Relaxed structures from a DFT study of S on Zn's site at the Zn core of the 30° Shockley partial in ZnS (F-43m)

They can include metastable forms and reference structures, such as a clean host or a free molecule. Learned potentials proposed many of the starting structures, and made any amorphous part.

The defect in the dipole's cell (S289Zn287), relaxed in r2SCAN:
576
Lattice="20.4859 -18.6917 0.9476 19.2474 18.6917 -1.1336 0 0 15.2456" pbc="T T T"
Zn 12.667 9.674 -0.462
Zn 25.903 9.768 -0.523
S 12.691 12.035 -0.462
S 25.899 12.075 -0.484
S 21.557 5.837 -0.363
Zn 17.108 6.581 -0.364
Zn 23.734 6.641 -0.422
S 17.101 8.923 -0.399
S 23.716 8.958 -0.44
Zn 19.302 9.708 -0.393
S 19.317 12.043 -0.375
Zn 14.91 12.793 -0.389
Zn 21.522 12.842 -0.401
Zn 21.614 3.511 -0.278
S 21.554 15.171 -0.338
Zn 17.181 15.929 -0.301
S 24.032 -0.389 -0.076
Zn 19.61 0.395 -0.09
Zn 26.159 0.447 -0.106
Zn 12.993 0.332 -0.019
Zn 17.56 -2.711 0.095
Zn 24.211 -2.726 0.109
S 15.395 -3.512 0.175
S 28.75 -3.448 0.218
Zn 15.441 -5.825 0.26
Zn 28.734 -5.837 0.304
S 13.268 -6.649 0.369
Zn 11.037 -2.728 0.399
Zn 30.989 -2.784 0.539
Zn 8.857 -5.833 0.562
S 8.842 -3.54 0.644
S 35.441 -3.549 0.627
Zn 4.519 -2.709 0.745
S 4.584 -0.376 0.848
S 31.179 -0.404 0.808
S 37.77 -0.419 0.758
Zn 35.603 0.37 0.804
S 19.481 -8.746 0.89
Zn 2.424 0.405 0.911
Zn 9.137 0.309 0.962
S 35.74 2.7 0.988
Zn 4.835 3.513 1.086
Zn 31.466 3.597 1.118
S 9.326 2.677 1.215
S 31.442 5.89 1.189
Zn 7.122 6.589 1.244
Zn 29.253 0.623 1.317
S 29.253 2.868 1.351
S 11.562 5.762 1.41
Zn 27.022 6.692 1.359
S 27.012 8.992 1.372
Zn 24.815 12.87 1.433
Zn 11.574 3.372 1.461
S 18.243 5.826 1.549
S 24.855 5.86 1.482
Zn 13.765 6.545 1.492
Zn 20.433 6.61 1.541
S 13.777 8.905 1.451
S 20.415 8.94 1.511
Zn 15.984 9.68 1.504
Zn 22.609 9.739 1.472
S 16.008 12.027 1.517
S 22.614 12.061 1.497
Zn 18.22 12.812 1.535
S 16.119 2.716 1.607
S 22.739 2.724 1.637
Zn 18.302 3.491 1.634
Zn 24.887 3.547 1.558
S 18.263 15.151 1.598
Zn 20.479 15.954 1.577
S 20.736 -0.386 1.831
S 27.324 -0.389 1.83
Zn 16.312 0.385 1.822
Zn 22.897 0.401 1.813
S 14.17 -0.407 1.891
S 23.083 -15.95 2.019
S 25.356 -3.493 2.036
S 18.672 -3.444 2.033
Zn 20.868 -2.719 1.982
Zn 18.707 -15.21 2.063
S 18.753 -12.873 2.145
S 25.374 -12.831 2.104
Zn 20.973 -12.163 2.065
Zn 23.211 -8.932 2.069
S 23.171 -6.601 2.079
Zn 25.385 -5.851 2.119
Zn 18.725 -5.767 2.122
Zn 27.564 -2.759 2.086
Zn 14.262 -2.723 2.076
Zn 14.405 -12.045 2.227
S 27.615 -9.738 2.182
S 16.549 -6.603 2.171
S 29.846 -6.614 2.228
S 20.958 -9.798 2.257
S 14.329 -9.739 2.293
Zn 29.832 -8.989 2.277
Zn 16.488 -8.91 2.28
Zn 12.159 -5.864 2.283
S 12.128 -3.58 2.268
Zn 9.967 -8.929 2.401
Zn 32.072 -5.891 2.386
S 32.11 -3.526 2.448
S 9.956 -6.631 2.45
Zn 34.352 -2.78 2.536
S 5.583 -3.507 2.637
Zn 7.798 -2.692 2.57
S 7.837 -0.387 2.749
S 34.48 -0.431 2.7
Zn 32.352 0.421 2.738
Zn 38.881 0.38 2.674
S 1.318 -0.398 2.809
Zn 5.707 0.405 2.758
Zn 34.695 3.516 2.905
S 5.931 2.745 2.991
S 32.48 2.731 3.007
Zn 8.203 3.435 3.105
Zn 30.345 6.678 3.112
S 8.221 5.807 3.156
S 10.454 8.916 3.247
Zn 28.116 3.637 3.269
S 28.14 5.922 3.254
Zn 10.447 6.542 3.298
Zn 12.667 9.674 3.348
Zn 25.903 9.767 3.29
S 12.69 12.035 3.349
S 25.899 12.073 3.328
S 12.765 2.67 3.409
S 14.911 5.808 3.409
S 21.557 5.837 3.449
Zn 17.109 6.581 3.448
Zn 23.734 6.64 3.391
S 17.103 8.923 3.412
S 23.716 8.957 3.372
Zn 19.303 9.708 3.418
S 19.317 12.043 3.436
Zn 14.91 12.793 3.422
Zn 21.522 12.842 3.41
S 26.008 2.743 3.469
Zn 14.951 3.458 3.491
Zn 21.614 3.511 3.535
S 21.555 15.171 3.473
Zn 17.181 15.929 3.511
S 19.443 2.723 3.554
S 10.936 -0.54 3.703
S 24.024 -0.403 3.736
Zn 19.609 0.396 3.723
Zn 26.151 0.438 3.706
S 17.441 -0.37 3.751
Zn 12.993 0.332 3.793
Zn 22.004 -15.184 3.933
S 22.004 -3.5 3.9
Zn 17.545 -2.689 3.928
Zn 24.197 -2.743 3.923
S 19.783 -15.976 3.964
S 22.061 -12.839 3.998
Zn 24.283 -12.063 4.006
S 24.272 -9.71 4.006
S 19.854 -6.599 4.007
S 26.517 -6.598 4.038
Zn 22.052 -5.837 3.99
S 15.386 -3.503 3.994
S 28.748 -3.45 4.03
S 15.473 -12.856 4.119
Zn 17.674 -12.058 4.06
S 17.654 -9.733 4.114
Zn 26.504 -8.962 4.074
Zn 19.837 -8.92 4.13
Zn 15.43 -5.815 4.079
Zn 28.732 -5.839 4.115
Zn 13.25 -8.945 4.21
S 13.259 -6.646 4.187
Zn 11.037 -2.728 4.21
S 11.055 -9.715 4.303
Zn 8.858 -5.835 4.374
S 35.441 -3.55 4.438
Zn 30.988 -2.785 4.351
S 8.842 -3.541 4.455
Zn 4.521 -2.71 4.556
S 31.177 -0.405 4.621
S 37.77 -0.42 4.571
Zn 35.605 0.377 4.616
S 4.586 -0.379 4.659
Zn 2.426 0.401 4.723
Zn 9.139 0.309 4.774
S 35.746 2.706 4.799
Zn 4.839 3.513 4.896
Zn 31.468 3.601 4.93
S 9.327 2.676 5.025
S 31.444 5.894 5.001
Zn 29.252 0.625 5.129
Zn 7.124 6.59 5.053
S 29.254 2.869 5.163
S 11.563 5.762 5.22
Zn 27.02 6.689 5.172
S 27.006 8.99 5.189
Zn 24.815 12.868 5.245
Zn 11.574 3.373 5.272
S 24.854 5.856 5.294
Zn 13.766 6.546 5.303
S 13.778 8.906 5.26
S 20.415 8.94 5.323
Zn 15.985 9.68 5.314
Zn 22.609 9.738 5.284
S 16.009 12.027 5.328
S 22.614 12.061 5.309
Zn 18.22 12.812 5.345
S 16.117 2.721 5.422
S 22.737 2.718 5.449
Zn 18.301 3.491 5.446
Zn 24.885 3.543 5.37
S 18.243 5.827 5.361
Zn 20.432 6.61 5.353
S 18.263 15.15 5.409
Zn 20.479 15.953 5.388
S 20.733 -0.397 5.642
S 27.323 -0.388 5.641
Zn 16.308 0.391 5.642
Zn 22.894 0.395 5.625
S 14.167 -0.403 5.706
S 23.089 -15.953 5.832
S 18.684 -3.494 5.824
S 25.356 -3.491 5.848
Zn 20.868 -2.728 5.797
Zn 18.71 -15.181 5.875
S 18.764 -12.849 5.947
S 25.376 -12.83 5.912
Zn 20.973 -12.061 5.913
Zn 23.193 -8.943 5.932
S 23.184 -6.601 5.896
Zn 18.738 -5.819 5.913
Zn 25.389 -5.847 5.936
Zn 27.563 -2.757 5.898
Zn 14.255 -2.719 5.895
Zn 14.407 -12.039 6.037
S 20.99 -9.725 5.968
S 27.617 -9.737 5.985
Zn 16.563 -8.93 6.024
S 16.551 -6.612 5.975
S 29.847 -6.613 6.037
S 14.376 -9.733 6.088
Zn 29.834 -8.988 6.084
Zn 12.155 -5.861 6.101
S 12.123 -3.577 6.083
Zn 9.959 -8.929 6.225
Zn 32.073 -5.89 6.197
S 9.953 -6.63 6.266
S 32.111 -3.525 6.259
Zn 34.353 -2.778 6.346
S 5.584 -3.509 6.448
Zn 7.799 -2.694 6.381
S 34.481 -0.428 6.51
Zn 32.353 0.424 6.548
Zn 38.882 0.387 6.484
S 1.317 -0.4 6.619
S 7.838 -0.388 6.56
Zn 5.709 0.404 6.568
Zn 34.699 3.522 6.715
S 5.934 2.744 6.801
S 32.484 2.734 6.817
Zn 8.204 3.436 6.915
Zn 30.349 6.681 6.924
S 8.225 5.808 6.965
Zn 28.118 3.64 7.081
S 28.144 5.925 7.066
Zn 10.449 6.544 7.108
S 10.46 8.918 7.053
Zn 25.902 9.767 7.106
S 25.899 12.073 7.141
S 12.763 2.673 7.223
S 14.909 5.811 7.222
Zn 23.734 6.638 7.203
S 17.102 8.923 7.224
S 23.715 8.956 7.186
Zn 12.671 9.675 7.157
Zn 19.302 9.708 7.23
S 12.693 12.036 7.159
S 19.317 12.043 7.248
Zn 14.912 12.795 7.233
Zn 21.522 12.842 7.221
S 26.009 2.745 7.281
Zn 14.948 3.462 7.305
Zn 21.613 3.508 7.346
S 21.556 5.834 7.261
Zn 17.108 6.582 7.259
S 21.555 15.17 7.284
Zn 17.182 15.93 7.321
S 19.442 2.718 7.364
S 10.934 -0.538 7.517
S 24.025 -0.403 7.548
Zn 19.608 0.39 7.534
Zn 26.151 0.44 7.518
S 17.445 -0.392 7.556
Zn 12.991 0.334 7.607
Zn 22.005 -15.177 7.742
S 22.006 -3.501 7.713
Zn 17.557 -2.718 7.724
Zn 24.198 -2.743 7.737
S 19.784 -15.97 7.771
S 22.071 -12.841 7.801
Zn 24.287 -12.061 7.821
S 24.314 -9.713 7.825
S 19.861 -6.605 7.809
Zn 22.059 -5.841 7.801
S 15.39 -3.511 7.801
S 28.751 -3.446 7.841
S 15.482 -12.851 7.927
Zn 17.688 -12.052 7.865
S 17.681 -9.727 7.903
Zn 26.527 -8.959 7.89
Zn 19.88 -8.936 7.859
S 26.527 -6.595 7.85
Zn 15.439 -5.825 7.886
Zn 28.738 -5.835 7.928
Zn 13.283 -8.95 8.008
S 13.265 -6.649 7.997
Zn 11.034 -2.726 8.026
S 11.078 -9.711 8.112
Zn 8.857 -5.834 8.189
S 35.442 -3.548 8.249
Zn 30.99 -2.781 8.162
S 8.84 -3.54 8.269
Zn 4.522 -2.712 8.367
S 31.179 -0.402 8.432
S 37.771 -0.419 8.379
Zn 35.607 0.38 8.426
S 4.589 -0.381 8.47
Zn 2.428 0.396 8.531
Zn 9.136 0.311 8.586
S 35.75 2.709 8.609
Zn 4.84 3.511 8.706
Zn 31.471 3.603 8.74
S 9.325 2.678 8.838
S 31.451 5.896 8.812
Zn 29.254 0.628 8.94
Zn 7.129 6.59 8.864
S 29.257 2.872 8.974
S 11.561 5.764 9.033
Zn 27.023 6.692 8.983
S 27.018 8.992 9
Zn 11.572 3.375 9.085
S 24.857 5.858 9.105
Zn 13.764 6.547 9.116
S 13.777 8.907 9.073
S 20.414 8.939 9.135
Zn 15.984 9.68 9.126
Zn 22.607 9.738 9.096
S 16.009 12.028 9.139
S 22.613 12.061 9.12
Zn 24.814 12.869 9.057
S 16.118 2.716 9.229
Zn 24.887 3.545 9.181
S 18.243 5.825 9.172
Zn 20.432 6.609 9.164
Zn 18.22 12.812 9.157
S 18.263 15.151 9.22
Zn 20.479 15.954 9.199
S 22.738 2.719 9.26
Zn 18.301 3.49 9.256
Zn 16.31 0.384 9.443
Zn 22.895 0.395 9.437
S 14.168 -0.408 9.515
S 20.734 -0.397 9.453
S 27.325 -0.385 9.452
S 23.094 -15.963 9.634
S 18.688 -3.501 9.63
Zn 20.87 -2.729 9.608
Zn 18.715 -15.175 9.684
S 25.387 -12.836 9.72
Zn 20.991 -12.055 9.716
S 21.004 -9.725 9.717
Zn 23.205 -8.954 9.735
S 23.19 -6.604 9.706
Zn 18.75 -5.83 9.718
Zn 25.392 -5.848 9.746
S 25.359 -3.49 9.659
Zn 27.565 -2.755 9.709
Zn 14.259 -2.724 9.703
S 18.774 -12.846 9.755
Zn 14.416 -12.039 9.844
S 27.642 -9.737 9.796
Zn 16.596 -8.935 9.82
S 16.56 -6.616 9.785
S 29.855 -6.61 9.848
S 14.399 -9.732 9.896
Zn 29.85 -8.985 9.896
Zn 12.161 -5.865 9.91
S 12.126 -3.58 9.894
Zn 9.975 -8.929 10.033
Zn 32.078 -5.887 10.008
S 9.957 -6.63 10.077
S 32.114 -3.522 10.069
Zn 34.355 -2.776 10.157
Zn 7.797 -2.692 10.194
S 5.583 -3.508 10.261
S 34.483 -0.426 10.32
Zn 38.882 0.383 10.292
S 1.319 -0.4 10.431
S 7.837 -0.387 10.372
Zn 5.707 0.405 10.381
Zn 32.355 0.426 10.359
Zn 34.703 3.522 10.525
S 5.931 2.745 10.616
S 32.486 2.736 10.628
Zn 8.201 3.437 10.729
Zn 30.354 6.682 10.733
S 8.222 5.81 10.781
Zn 28.12 3.643 10.891
S 28.148 5.928 10.877
Zn 10.447 6.544 10.922
S 10.458 8.919 10.872
Zn 25.903 9.768 10.913
S 12.764 2.671 11.033
S 14.909 5.808 11.033
Zn 23.734 6.64 11.013
S 17.101 8.923 11.035
S 23.716 8.958 10.995
Zn 12.669 9.676 10.972
Zn 19.301 9.708 11.041
S 12.692 12.036 10.972
S 25.899 12.075 10.952
Zn 14.912 12.794 11.045
Zn 21.521 12.842 11.033
S 26.011 2.747 11.092
Zn 14.95 3.458 11.114
S 21.557 5.836 11.071
Zn 17.107 6.581 11.07
S 19.316 12.043 11.059
S 21.554 15.171 11.097
Zn 17.182 15.93 11.132
S 19.443 2.721 11.175
Zn 21.614 3.51 11.157
S 10.934 -0.539 11.328
Zn 19.61 0.393 11.344
Zn 26.154 0.442 11.33
S 17.445 -0.384 11.361
S 24.027 -0.4 11.359
Zn 12.993 0.332 11.416
Zn 22.011 -15.189 11.542
S 22.009 -3.499 11.524
Zn 17.555 -2.706 11.519
Zn 24.2 -2.741 11.547
S 19.786 -15.976 11.577
S 22.087 -12.867 11.591
Zn 24.288 -12.057 11.622
S 24.348 -9.715 11.617
S 19.871 -6.621 11.606
Zn 22.061 -5.841 11.609
S 15.393 -3.514 11.61
S 15.488 -12.85 11.737
Zn 17.695 -12.052 11.67
S 17.72 -9.729 11.702
Zn 19.963 -8.974 11.674
Zn 26.543 -8.957 11.692
S 26.536 -6.592 11.659
Zn 15.446 -5.829 11.691
Zn 28.743 -5.832 11.737
S 28.754 -3.443 11.651
Zn 13.305 -8.953 11.815
S 13.272 -6.652 11.808
Zn 11.036 -2.727 11.835
S 11.094 -9.709 11.923
Zn 8.857 -5.833 11.998
Zn 30.992 -2.78 11.972
S 8.841 -3.539 12.08
S 35.442 -3.549 12.06
Zn 4.52 -2.711 12.179
S 31.18 -0.4 12.241
S 37.771 -0.42 12.191
Zn 35.608 0.378 12.237
S 4.586 -0.379 12.282
Zn 2.426 0.399 12.345
Zn 9.136 0.311 12.397
S 35.751 2.708 12.42
Zn 4.836 3.516 12.52
Zn 31.473 3.605 12.55
S 9.325 2.678 12.65
S 31.456 5.9 12.624
Zn 7.12 6.591 12.678
Zn 29.257 0.631 12.75
S 29.259 2.876 12.784
S 11.561 5.763 12.845
Zn 27.024 6.693 12.793
S 27.015 8.993 12.807
Zn 11.572 3.374 12.896
S 24.857 5.861 12.915
Zn 13.764 6.545 12.927
S 13.777 8.906 12.886
S 20.414 8.94 12.946
Zn 15.984 9.68 12.938
Zn 22.608 9.739 12.906
S 22.613 12.062 12.931
Zn 24.814 12.87 12.868
S 16.119 2.715 13.041
Zn 24.888 3.548 12.992
S 18.243 5.826 12.983
Zn 20.432 6.61 12.975
S 16.008 12.028 12.951
Zn 18.219 12.812 12.969
S 18.262 15.151 13.032
Zn 20.478 15.954 13.011
S 22.74 2.724 13.071
Zn 18.301 3.49 13.067
Zn 22.898 0.401 13.247
S 14.17 -0.408 13.325
S 20.736 -0.388 13.263
S 27.329 -0.382 13.263
Zn 16.313 0.383 13.255
S 18.683 -3.472 13.429
Zn 20.873 -2.72 13.415
S 23.088 -15.959 13.451
Zn 18.719 -15.181 13.487
S 25.375 -12.83 13.538
Zn 21.018 -11.996 13.475
S 21.037 -9.739 13.503
Zn 23.162 -8.983 13.491
S 23.202 -6.612 13.506
Zn 18.749 -5.8 13.469
Zn 25.393 -5.848 13.55
S 25.364 -3.487 13.47
Zn 27.568 -2.753 13.519
Zn 14.262 -2.724 13.511
S 18.797 -12.853 13.551
Zn 14.421 -12.04 13.65
S 27.627 -9.736 13.619
Zn 16.622 -8.922 13.574
S 16.572 -6.614 13.6
S 14.427 -9.73 13.716
Zn 29.84 -8.987 13.713
S 29.851 -6.612 13.662
Zn 12.16 -5.863 13.716
S 12.128 -3.579 13.703
Zn 9.97 -8.928 13.835
Zn 32.075 -5.889 13.821
S 9.957 -6.629 13.885
S 32.112 -3.523 13.881
Zn 34.354 -2.778 13.968
Zn 7.797 -2.691 14.005
S 5.583 -3.507 14.072
S 34.482 -0.429 14.131
Zn 38.881 0.383 14.105
S 1.317 -0.399 14.244
S 7.836 -0.386 14.184
Zn 5.706 0.406 14.192
Zn 32.353 0.422 14.17
Zn 34.696 3.511 14.334
S 5.93 2.746 14.427
S 32.48 2.732 14.44
Zn 8.201 3.436 14.54
Zn 30.351 6.682 14.543
S 8.22 5.809 14.592
Zn 28.121 3.643 14.702
S 28.145 5.928 14.688
Zn 10.446 6.542 14.733
S 10.455 8.917 14.685
S 12.765 2.67 14.844
S 14.91 5.807 14.844
S 26.012 2.751 14.903
Zn 14.951 3.458 14.925
S 19.443 2.723 14.987
S 10.935 -0.539 15.138
S 17.446 -0.385 15.176
S 22.021 -3.472 15.334
S 19.781 -15.974 15.392
Zn 22.003 -15.179 15.355
S 22.065 -12.844 15.402
Zn 24.279 -12.059 15.443
S 24.297 -9.713 15.433
S 19.857 -6.368 15.43
Zn 22.099 -5.815 15.386
Zn 17.708 -12.155 15.459
Zn 26.512 -8.962 15.51
S 26.523 -6.597 15.473
S 15.478 -12.857 15.552
S 17.55 -9.796 15.613
Zn 13.283 -8.947 15.615
S 11.079 -9.711 15.725
